DFT results

| Crystal | Symmetry | System | Method | Result |
|---|---|---|---|---|
| ZnSiN2 | P3m1 | - | HSE06 | E_form -0.46 eV per atom |
| FeCoSn2 | P2/m | - | r²SCAN | net magnetization 0.00 μB per atom |
| Sc5C2O3 | C2/m | - | r²SCAN | theoretical density 4.22 g/cm3; energy relative to competing phases -14 meV atom⁻¹; cohesion energy 6.80 eV per atom; density of states at the Fermi energy 0.17 per eV per atom |
| Sb2Si2O7 | P-1 | (001) surface plane | r²SCAN | H2O adsorption energy -0.61 eV |
| K2HgTe | Fm-3m | - | an optimally tuned hybrid with spin-orbit coupling | calculated bandgap 2.50 eV |
| V2Mo2O11 | R-3m | scheme: MBD-FI, parts: layers | HSE06 without dispersion (on r²SCAN+rVV10's structures) | exfoliation energy E_exf at the HSE06 level with no vdW term 7.8 meV Å⁻² |
| Y8Ge5Sb | I-4 | - | r²SCAN+rVV10 | bulk modulus K 73 GPa |
| Co2IrPt2 | I4/mmm | - | r²SCAN | E_form -0.04 eV per atom |
| BaLa12Sn2TcO24 | R-3 | - | r²SCAN | E_form -3.19 eV per atom |
| Tl2HgCdInTa3O14 | C2/m | - | r²SCAN+rVV10 | shear modulus of elasticity 70 GPa; Young's modulus 185 GPa |
| GaSeI | I4_1/a | - | r²SCAN | bulk modulus K 7 GPa |
| ZnInAsTe | Pmn2_1 | - | HSE06 | calculated smallest valence-to-conduction band separation at the same k-point 1.24 eV |
| FeCoNi2Rh3Zn3 | R3m | - | r²SCAN | theoretical density 9.71 g/cm3; cohesion energy 4.20 eV per atom; density of states at the Fermi energy 0.526 per eV per atom |
| Ta2CS2 | P321 | - | r²SCAN+rVV10 | calculated bandgap 0.00 eV |
| BiZnO3 | R3 | - | r²SCAN | optical dielectric constant calculated with r2SCAN 6.46 |
| MgZnBe2Se4 | Pc | - | r²SCAN | E_form -1.02 eV per atom |
| Al3VO6 | C2 | (101) surface plane | r²SCAN+U | E_surf 1.73 J/m^2 |
| Ta3NbNi2 | Fmm2 | (113) surface, no spin | r²SCAN | E_surf 2.70 J/m^2 |
| Na5Ca4V4O17 | I-4 | - | r²SCAN+U | V/N 13.3 Å3/atom |
| K11Zr24N36 | P-31m | (10-10) surface plane | r²SCAN | E_surf 1.79 J/m^2 |
| Ti2NiPd5 | Cmcm | (001) surface, no spin | r²SCAN | E_surf 1.77 J/m^2 |
| K3BiCl6 | P2_1/c | - | HSEsol | E_form -1.72 eV per atom |
| Sc3CO2 | Immm | (001) surface plane | r²SCAN | vacuum work function 1.65 eV |
| K2MgSiTe2Se2 | P-42_1m | - | HSE06 | calculated smallest valence-to-conduction band separation at the same k-point 2.54 eV; calculated Eg (with SOC) 2.32 eV |